Computed values

Task: estimate the PBE result for SrAg4BaO4 (C2).
Answer: mean distance from the Ba site to its 4 nearest neighbours 2.632 Å